BaLaO₆Ru₂ (space group P4/mmm) was studied in MS2, where its calculated band gap equals 0.0 eV.

AuNi (space group Pm3̄m) (on the lattice of PdAu) was studied in r2SCAN+SOC (remark: doubtful), where its magnetic moment equals 0.4 μB per atom.

Within TM, Ba₂OS (space group Cc) (remark: doubtful: it includes the strain energy of another functional's geometry) is found to have a total-energy difference E − E(ordered Pnnm) of -2.521 meV atom⁻¹.

Within PET-MAD-S 1.6 (machine-learned potential), Ag₅Pd₄ (space group Immm) (-3% biaxial strain in the (100) plane) is found to have an E_strained − E_unstrained of 16.11 meV atom⁻¹ and a mean in-plane stress (negative in compression) of -5.233 GPa.

CaF₆W (space group Fm3̄m) was studied in r²SCAN (remark: doubtful: two programs disagree under PBEsol), where its average nearest-neighbor distance equals 2.005 Å and its mean distance between the tungsten site and the 6 closest atoms equals 1.971 Å.

Within MACE-MPA-0 (machine-learned potential), Cd₃V (space group Pm3̄m) (remark: not the ground state) is found to have a volume of 20 Å³ per atom.

Within GGA-PBEsol, Zr3MnAl3Si2 (space group P-62m) is found to have a lowest ω_opt(Γ) (< 0 if imaginary) of 134.2 cm-1.

Cd3MgS2Te2 (space group Pm) was studied in MACE-MPA-0 (machine-learned potential), where its lowest ω_opt(Γ) (< 0 if imaginary) equals 34.07 cm-1.